Crystal, Case, Method, Remark, C_Q (e²qQ/h) of ¹⁷O [MHz]
low-density amorphous InGaZnO4 (5.53 g/cm³), "O atom (bonded to 1 In and 3 Zn at 1.92 to 2.29 Å), defect-free, quenched sample 3", r2SCAN with semicore states, such values missed their lab check; a learned potential made the glass, -1.81